Computed values

[transition-state theory on HSE06-D3(BJ)//r2SCAN+rVV10 with a ωB97M-V cluster correction] F-Si(111) surface with each top Si atom singly terminated, etch step (*Si)3SiF + H2O(g) → (*Si)2SiF(OH) + *SiH (H2O breaking the Si-Si back bond), simulation box with 1.15 nm² in-plane area (remark: r2SCAN+rVV10 missed its lab check on barriers): log10 of the rate of crossing the barrier in s⁻¹ (from the gas at 1 Torr, per free site, 25 °C) = -19.5, log10 of the rate of crossing the barrier in s⁻¹ (from the gas at 1 Torr, per free site, 250 °C) = -10.2, log10 of the rate of crossing the barrier in s⁻¹ (from the gas at 1 Torr, per free site, 600 °C) = -5.1, log10 of the rate constant of crossing the barrier in s⁻¹ (from the adsorbed state, 25 °C) = -13.1, log10 of the rate constant of crossing the barrier in s⁻¹ (from the adsorbed state, 250 °C) = -2.6
[transition-state theory on rev-vdW-DF2//r2SCAN+rVV10] (101)-oriented alpha-cristobalite SiO2 with a silanol number of 4.9 OH/nm2 (all single silanols), reaction O-H* + Si2H6 → O-SiH2(SiH3)* + H2 (first ligand exchange), simulation box cross-sectional area: 1.63 nm2 (remark: r2SCAN+rVV10 missed its lab check on barriers): log10 of the rate of crossing the barrier in s⁻¹ (from the gas at 1 Torr, per free site, 100 °C) = -15.6, log10 of the rate of crossing the barrier in s⁻¹ (from the gas at 1 Torr, per free site, 200 °C) = -12.0, log10 of the rate of crossing the barrier in s⁻¹ (from the gas at 1 Torr, per free site, 300 °C) = -9.6, log10 of the rate of crossing the barrier in s⁻¹ (from the gas at 1 Torr, per free site, 400 °C) = -8.0, log10 of the rate constant of crossing the barrier in s⁻¹ (from the adsorbed state, 100 °C) = -9.2, log10 of the rate constant of crossing the barrier in s⁻¹ (from the adsorbed state, 200 °C) = -4.8
[transition-state theory on RPBE//r2SCAN+rVV10] 2×1 reconstruction of the clean Si(001) surface, reaction SiH2Cl2(g) → SiHCl2* + H* (dissociative adsorption; SiHCl2 goes to the Ge atom and H to the Si atom) at the two atoms of one dimer (bare Si and bare Ge), slab model with a 2.36 nm² lateral cell (remark: r2SCAN+rVV10 missed its lab check on barriers): log10 of the rate of crossing the barrier in s⁻¹ (from the gas at 1 Torr, per free site, 400 °C) = -3.1, log10 of the rate of crossing the barrier in s⁻¹ (from the gas at 1 Torr, per free site, 600 °C) = -2.1, log10 of the rate of crossing the barrier in s⁻¹ (from the gas at 1 Torr, per free site, 800 °C) = -1.4, log10 of the rate of crossing the barrier in s⁻¹ (from the gas at 1 Torr, per free site, 1000 °C) = -0.9